Calculated properties

Crystal, Space group, System, Method, Result
CoNi3Si8, Pm-3m, -, DFT (PBE), unit-cell parameter a 5.406 Å
ordered Mg0.75Zn0.25O (010), C2/m, 4.5 Å film, hybrid DFT (HSE06), ionization potential (IP) 5.2 eV